TiMg$_2$SiN$_4$ (space group Pmn2$_1$), neutral He at an interstitial site, 32-site supercell by DFT (r2SCAN) => greatest distance moved by any host atom 0.039 angstrom
In$_4$N$_3$As (space group P3m1), neutral In vacancy (site 3 of 4), 32-site supercell by DFT (r2SCAN) => greatest distance moved by any host atom 0.643 angstrom
InIr$_2$Mg (space group P4/mmm), neutral H at an interstitial site, 32-site supercell by DFT (r2SCAN) => greatest distance moved by any host atom 0.084 angstrom
CdI$_3$ (space group C2), neutral Ar at an interstitial site, 32-site supercell by DFT (r2SCAN) => greatest distance moved by any host atom 1.162 angstrom
Zn$_6$TiZr$_5$ (space group Cmmm), neutral Ti on the Zn site (next to 1 Ti, 6 Zn and 7 Zr), 36-site supercell by DFT (r2SCAN) => greatest distance moved by any host atom 0.091 angstrom
Ge6SSe4Te (space group P1), neutral Cu interstitial, 24-atom cell by DFT-PBEsol => greatest distance moved by any host atom 0.308 angstrom
Ga$_5$Ta$_6$ (space group P6$_3$/mmc), neutral Ga self-interstitial, 44-site supercell by DFT (r2SCAN) => greatest distance moved by any host atom 0.423 angstrom
Zn$_2$NbTi (space group P4/mmm), neutral N at an interstitial site, 32-site supercell by DFT (r2SCAN) => greatest distance moved by any host atom 0.113 angstrom
YMnPt6 (space group P4/mmm), neutral H interstitial, 32-atom cell by DFT-PBEsol => greatest distance moved by any host atom 0.135 angstrom
InTi$_2$N (space group R3m), neutral H at an interstitial site, 28-site supercell by DFT (r2SCAN) => greatest distance moved by any host atom 0.068 angstrom
Y3Sc4N7 (space group R-3m), neutral Y interstitial, 42-atom cell by DFT (r2SCAN) (remark: doubtful: a label or description may not fit the structure that was computed) => greatest distance moved by any host atom 1.994 angstrom
Y8CP3Se3 (space group R-3m), neutral He interstitial, 30-atom cell by DFT (r2SCAN) => greatest distance moved by any host atom 0.134 angstrom
Pt$_2$Mo$_5$Ti (space group P-4m2), neutral H at an interstitial site, 32-site supercell by DFT (r2SCAN) => greatest distance moved by any host atom 0.072 angstrom
Mo2P3 (space group P-6m2), neutral P interstitial, 35-atom cell by DFT (r2SCAN) (remark: doubtful: the result may have an error that comes from the set-up or the analysis) => greatest distance moved by any host atom 1.859 angstrom
Pt$_2$MoSiGe$_2$ (space group Pmc2$_1$), neutral C at an interstitial site, 24-site supercell by DFT (r2SCAN) => greatest distance moved by any host atom 0.205 angstrom
Nb5SiAs2 (space group C2/c), neutral H interstitial, 32-atom cell by DFT (r2SCAN) => greatest distance moved by any host atom 0.107 angstrom
SnNiCu$_2$O$_4$ (space group P2/m), neutral O self-interstitial, 32-site supercell by DFT (r2SCAN) => greatest distance moved by any host atom 0.325 angstrom
Sn$_2$Ca$_5$Sb (space group I4/mcm), neutral O at an interstitial site, 32-site supercell by DFT (r2SCAN) => greatest distance moved by any host atom 0.286 angstrom
NaSr4B3N6 (space group Im-3m), neutral Sr interstitial, 28-atom cell by DFT (r2SCAN) => greatest distance moved by any host atom 0.652 angstrom
FeLaSi$_3$ (space group I4mm), neutral Fe self-interstitial, 25-site supercell by DFT (r2SCAN) => greatest distance moved by any host atom 0.345 angstrom
Mo$_7$V$_2$ (space group P-3m1), neutral N at an interstitial site, 36-site supercell by DFT (r2SCAN) => greatest distance moved by any host atom 0.330 angstrom
Al$_3$Ir$_2$La (space group P6/mmm), neutral Al self-interstitial, 36-site supercell by DFT (r2SCAN) => greatest distance moved by any host atom 1.150 angstrom
In$_5$RhSc (space group P4/mmm), neutral H at an interstitial site, 28-site supercell by DFT (r2SCAN) => greatest distance moved by any host atom 0.175 angstrom
InNa$_3$Cl$_6$ (space group P-31c), neutral Na vacancy (site 2 of 2), 40-site supercell by DFT (r2SCAN) => greatest distance moved by any host atom 2.568 angstrom